Simulation summary

When the gas-phase dissociative electron attachment e⁻ + CF2=C=CF2 → C3F3⁻ + F (parent molecule: tetrafluoroallene) is calculated with PBE0-D3(BJ)//ωB97X-D3(BJ) (remark: not checked against measurements), the thermochemical threshold energy at 0 K is 3.11 eV.